## As vacancy near the As-terminated In0.5Ga0.5As(001)/Al2O3 interface, 9.7 Å from interface 1 toward the In0.5Ga0.5As bulk, top As-terminated (001) In0.5Ga0.5As/Al2O3 boundary, bonds to 2 Ga + 2 In
HISS results
remark: one site in one model; the same calculation in HSE06 missed its lab check
effective correlation energy U (charge +2): -0.57 eV
effective correlation energy U (charge +1): 1.40 eV

## N vacancy near the interface of SiO2 on polar Al0.25Ga0.75N surfaces, 5.9 Å into Al0.25Ga0.75N from interface 2, N-polarity (000-1) face of Al0.25Ga0.75N touching SiO2, 2 bonds to Al and 2 to Ga
DFT-HSE06 results
remark: one site in one model; not converged with the cell's size; an unsure charge correction; this method missed its lab check
effective correlation energy U (charge +2): -0.04 eV
effective correlation energy U (charge +1): 2.21 eV

## interstitial H near the interfaces of Hf0.5Zr0.5O2 over SiO2 on Si(001), at 0.6 Å from interface 2 into a-SiO2 (first a-SiO2/Hf0.5Zr0.5O2 interface), q = +1: bonded to 1 O, q = -1: bonded to 1 Hf
DFT-r2SCAN results
remark: one site in one model; the H stays a proton, with its electrons on the stack's own atoms; its depth differs with its charge; the same calculation in HSE06 missed its lab check
effective correlation energy U (charge 0): -1.64 eV

## O vacancy near the interface of orthorhombic HfO2(100) on amorphous Al2O3, site with 2 Al and 1 Hf neighbors in amorphous Al2O3, 1.0 Å away from interface 2
DFT-r2SCAN results
remark: one site in one model; a lower structure may be missing; the same calculation in HSE06 missed its lab check
effective correlation energy U (charge +1): 0.46 eV

## N replacing O near the interface of an amorphous Al2O3 layer on amorphous InGa3Zn2O8, d = 6.3 Å from interface 1 into a-InGa3Zn2O8, first shell 1 Ga / 2 In / 1 Zn
DFT-r2SCAN results
remark: one site in one model; not converged with the cell's size; the same calculation in HSE06 missed its lab check
effective correlation energy U (charge 0): 0.18 eV

## V_C near the polar-face nitrided SiO2–4H-SiC interface, 5.8 Å into the 4H-SiC from interface 2, the C face, (000-1), of 4H-SiC against nitrided SiO2, at a site bonded to 4 Si
DFT-HSE06 results
remark: one site in one model; this method missed its lab check
effective correlation energy U (charge +1): 0.11 eV
effective correlation energy U (charge 0): 1.17 eV
effective correlation energy U (charge -1): -0.07 eV

## Si vacancy close to the SiO2/strained Si0.5Ge0.5(001) interface (in-plane lattice constant of Si), 0.9 Å into the Si0.5Ge0.5 from interface 1, at a site bonded to 1 Ge + 2 O + 1 Si
DFT-r2SCAN results
remark: one site in one model; the defect moves or rebonds away from this site; not converged with the cell's size; the same calculation in HSE06 missed its lab check
effective correlation energy U (charge -1): 1.25 eV

## an N vacancy near the interface of Si3N4 on Si(001), 0.5 Å into the Si from interface 2, at a site bonded to 3 Si
TASK results
remark: one site in one model; the carrier is trapped on other atoms nearby; its rebonding leaves an atom further out short of a bond; not converged with the cell's size; the same calculation in HSE06 missed its lab check
effective correlation energy U (charge 0): 0.46 eV

## O_i near the a-ZrO2/a-Al2O3 interface, charge-dependent bonding (+2: 1 Al + 1 O, -2: 3 Al), 2.7 Å within a-ZrO2 from interface 1
DFT-HSE06 results
remark: one site in one model; includes a wider rearrangement of the stack; the defect moves or rebonds away from this site; not converged with the cell's size; its depth differs with its charge; this method missed its lab check
effective correlation energy U (charge 0): 1.08 eV
effective correlation energy U (charge -1): -0.72 eV

## Sn replacing Zn near the interface of an amorphous Al2O3 layer on amorphous InGaZn4O7, 0.3 Å from interface 2 in a-Al2O3, coordinated by 3 O
DFT-r2SCAN results
remark: one site in one model; the same calculation in HSE06 missed its lab check
effective correlation energy U (charge +1): -0.25 eV

## In on Hf's site near the interface of amorphous HfO2 on amorphous InGa3Zn2O8, 0.6 Å into the amorphous HfO2 from interface 2, at a site bonded to 6 O
TASK results
remark: one site in one model; includes a wider rearrangement of the stack; involves a charge at which the stack's own anions bond to each other; not converged with the cell's size; the same calculation in HSE06 missed its lab check
effective correlation energy U (charge 0): -1.08 eV

## N on O's site in amorphous Ga-Zn oxide (Ga:Zn = 1:2), at an O site originally bonded to Ga at 1.89 Å, Ga at 1.95 Å, Zn at 2.09 Å, Zn at 2.15 Å
DFT-r2SCAN results
remark: a learned potential made the glass; not checked against measurements, and a related check on crystals missed; a single hole may be bound too weakly; one site in one model; may include the glass's own relaxation
effective correlation energy U: -0.26 eV

## H interstitial near the a-SiO2/β-Ga2O3(-201) interface, 5.2 Å into the β-Ga2O3 from interface 1, bonded to 1 O at charge +1, bonded to 1 Ga at charge -1
TASK results
remark: one site in one model; the H stays a proton, with its electrons on the stack's own atoms; its depth differs with its charge; the same calculation in HSE06 missed its lab check
effective correlation energy U (charge 0): -2.18 eV

## vacant Ga site near the interface of pseudomorphic Al0.5Ga0.5N on GaN(0001), interface 1 (Ga-polar (0001) GaN vs Al0.5Ga0.5N), 4.1 Å into Al0.5Ga0.5N, 4 N nearest neighbours
TASK results
remark: one site in one model; a broken-symmetry spin state; the same calculation in HSE06 missed its lab check
effective correlation energy U (charge 0): 0.84 eV

## an As vacancy near the interface of pseudomorphic Al0.25Ga0.75As on GaAs(001), 9.2 Å into the GaAs from interface 1, at a site bonded to 4 Ga
HISS results
remark: one site in one model; the defect moves or rebonds away from this site; not converged with the cell's size; the same calculation in HSE06 missed its lab check
effective correlation energy U (charge -1): 0.35 eV
effective correlation energy U (charge -2): -0.45 eV

## O_i near the a-HfO2/a-In2O3 interface, a-In2O3, distance to interface 1 = 1.0 Å, q = +2: bonds to 1 Hf + 2 In, q = -2: bonds to 2 Hf + 2 In
TASK results
remark: one site in one model; the defect moves or rebonds away from this site; not converged with the cell's size; its depth differs with its charge; the same calculation in HSE06 missed its lab check
effective correlation energy U (charge 0): 1.03 eV
effective correlation energy U (charge -1): -0.55 eV